* Ta3I4Cl3 in Pa-3: rev-vdW-DF2 magnetic moment 0.00 μB/atom
* Rb2LiFeF6 in Fm-3m: r2SCAN formation energy -2.96 eV/atom
* Cs2PbCrCl6 in I4/mmm: r2SCAN+U+rVV10 density 4.06 g/cm³, energy above competing phases 21 meV/atom
* Zn(OH)2·H2O in Fdd2: r2SCAN+rVV10 theoretical least direct gap 3.81 eV
* Sc4TaN5 in R-3m: r2SCAN magnetic moment 0.00 μB/atom
* CePt3 in Pm-3m: PBE formation energy -0.96 eV/atom
* LiYSn in P63/mmc: r2SCAN volume 23.3 Å³/atom
* NaSrSb in Pnma: HSE06 theoretical least direct gap 1.75 eV